* SrFe<sub>2</sub>Ga<sub>9</sub> (P6/mmm): r²SCAN mean atomic volume 17 Å³ per atom
* SrCd4O5 (I4/m): r²SCAN mean atomic volume 14 Å³ per atom
* RbLaTiO<sub>4</sub> (P4/nmm): r²SCAN mean atomic volume 15 Å³ per atom
* YIn3Se4 (R-3m): r2SCAN+rVV10 mean atomic volume 27 Å³ per atom
* LaRh<sub>4</sub>In (F-43m): r²SCAN mean atomic volume 18 Å³ per atom
* Ba<sub>2</sub>Au<sub>12</sub>Ga<sub>7</sub> (P-3): r²SCAN mean atomic volume 20 Å³ per atom
* Sc<sub>3</sub>NiAl<sub>5</sub> (P-62m): r²SCAN mean atomic volume 18 Å³ per atom
* La<sub>14</sub>ScSn (P4/mmm): r²SCAN mean atomic volume 35 Å³ per atom
* K<sub>3</sub>La<sub>2</sub>PaS<sub>6</sub> (C2/m): r2SCAN+rVV10 mean atomic volume 28 Å³ per atom
* Ru<sub>3</sub>Ir (P6<sub>3</sub>/mmc): r²SCAN mean atomic volume 14 Å³ per atom
* Rb<sub>2</sub>K<sub>5</sub>O<sub>2</sub>Br<sub>3</sub> (I4/mmm): r2SCAN+rVV10 mean atomic volume 30 Å³ per atom
* MgHf3Zr4N8 (R-3m): r²SCAN mean atomic volume 12 Å³ per atom